First-principles data

Q: What does B3LYP give for LiBC4N4 (space group P-43m)?
A: The theoretical energy band gap is 8.39 eV.

Q: What does vdW-DF-C09 give for CoTa$_2$ (space group I4/mcm)?
A: The electronic density of states near the Fermi level (within about 0.2 eV) is 0.853 states/eV per atom.

Q: What does HISS give for Zr2Co (space group I4/mcm)?
A: The theoretical energy band gap is 0.00 eV.
Measurements on Zr2Co (I4/mcm) find a band gap of 0 eV (a metal, no gap).

Task: estimate the GGA-PBEsol result for In$_6$AgBa (space group P4/mmm) (remark: doubtful).
Answer: electronic density of states near the Fermi level (within about 0.2 eV) 0.285 states/eV per atom

Task: estimate the r²SCAN result for SrAgBi (space group I41md) (at 2 GPa) (remark: without LO-TO splitting).
Answer: ω$_{max}$(Γ) 160 cm^-1

Task: estimate the HSE result for ZnPd$_6$Hf (space group P4/mmm) (+1.5% biaxial strain parallel to (001)) (remark: without LO-TO splitting).
Answer: ω$_{max}$(Γ) 204 cm^-1

Q: What does GW (G0W0 from HSE06) give for AlGaIn₂P₄ (space group No. 8)?
A: The theoretical energy band gap is 2.19 eV.
In the lab, Al0.25Ga0.25In0.5P (alloy, F-43m) shows a band gap of 2.25 eV (disordered alloy, at direct-indirect crossover composition).

Q: What does HSE give for BiCs$_2$OF$_5$ (space group I4mm)?
A: The theoretical smallest direct gap is 3.899 eV.